When an O atom (bonded to 1 In and 2 Ga; 2.76 Å from the defect) at interstitial H (charge -1; as a hydroxyl; nearest metals Zn at 2.6 Å, Zn at 2.6 Å, In at 2.7 Å, Ga at 2.8 Å and Ga at 3.1 Å) in amorphous InGaZnO4 of low density (4.75 g/cm³) is calculated with LAK on r²SCAN geometries (remark: such values missed their lab check; a learned potential made the glass; metals trap two of the electrons, and in HSE06 such forms are almost never as stable as charge +1), the C_Q(¹⁷O) is 4.27 MHz.